Simulation summary

* MgScZr2O5N (space group P1): r2SCAN average volume per atom 12 Å^3/atom
* Cu2MnAl-type AlMnTi₂: r2SCAN maximum on-site magnetic moment 0.85 μB, magnetisation μ_0M 0.01 T, modulus of the electron spin polarization P(E_F) 18 %
* CoNa₂Sn₅ (space group C2): PBEsol average volume per atom 25 Å^3/atom
* GaNbRh₂ (space group I4/mmm): PBEsol shear modulus μ 76 GPa, modulus of elasticity 206 GPa
* MnP-type AsFe, (001) surface: r2SCAN E_surf 1.3 J m⁻²
* GaOSc (space group P4/nmm): r2SCAN average volume per atom 16 Å^3/atom
* CaFe₂Si₂ (space group I4/mmm), (104) surface: r2SCAN E_surf 1.4 J m⁻²
* AuBGe₂O₆ (space group C2): r2SCAN average volume per atom 13 Å^3/atom
* O₁₈S₆ (space group R-3): G₀W₀@r2SCAN calculated minimum direct band gap (G0W0+SOC) 9.74 eV, calculated G₀W₀+SOC gap difference E_g(direct) − E_g(fundamental) 0.04 eV
* BiNbSbSe6 (space group P-1): r2SCAN+rVV10 calculated E_gap 0.3 eV
* In₂O₅Sn₂ (space group P2₁/c): r2SCAN+rVV10 magnetic moment per atom 0.0 μ_B/atom
* Ba₂S₅Y₂ (space group P2₁/m): r2SCAN magnetic moment per atom 0.0 μ_B/atom